Computed values

According to PBEsol, SbAl3N2P2 (P3m1) has a heat of formation of -0.46 eV atom⁻¹.
According to optPBE-vdW, Ta6CP5 (Amm2) has a near-Fermi-level density of states (DOS, window half-width ≈ 0.4 eV) of 0.297 states/eV per atom.
At the MS-B86bl level, Ti2PtAl3 (P6_3/mmc) (+3% biaxial strain in the (0001) plane) (remark: doubtful) shows a mean atomic volume of 16.5 Å3/atom.
According to r2SCAN, Mn3Sn2 (Pnma) (-2.25% biaxial strain in the (001) plane, other dimensions held) has a calculated band gap Eg of 0.00 eV.
At the PET-OMat-S (machine-learned potential) level, Sc2Au (I4/mmm) shows a lowest q = 0 optical phonon frequency ν_opt (minus sign if imaginary) of 109.2 cm⁻¹.
According to r²SCAN+rVV10, alpha-PbO (P4/nmm) (+2% uniaxial strain along [110]) has a strain averaged over the two transverse directions of -0.795 %.
According to rVV10, C20H16Br4InS8Se8 (P-1) (at 1 GPa) has a near-Fermi-level density of states (DOS, window half-width ≈ 0.4 eV) of 0.066 states/eV per atom.
According to MACE-MPA-0 (machine-learned potential), Ba3RuO5 (Immm) has a shear modulus (VRH average) of 32.43 GPa, an aggregate Young's modulus Y (VRH) of 86.04 GPa, a Poisson's ratio from the Hill-averaged bulk and shear moduli of 0.327, a longitudinal wave velocity of the polycrystalline aggregate of 4.456 km s⁻¹, a shear sound speed (polycrystalline) of 2.261 km s⁻¹ and a Debye characteristic temperature from elastic data of 292.0 K.
At the vdW-DF-cx level, BaIr2In9 (P6/mmm) (remark: doubtful: it includes the strain energy of another functional's geometry) shows a heat of formation of -0.24 eV atom⁻¹.
At the rSCAN level, Sr2Au3AlPb4 (P-4m2) shows a calculated band gap Eg of 0.00 eV.
At the PET-MAD-S 1.6 (machine-learned potential) level, Ag2CdSiSTe3 (Cm) (Cm order with 50% unlike pairs) shows a heat of formation of -0.30 eV atom⁻¹.
At the r2SCAN level, Ta4IrRhAl6 (P-3m1) shows a near-Fermi-level density of states (DOS, window half-width ≈ 0.4 eV) of 0.508 states/eV per atom.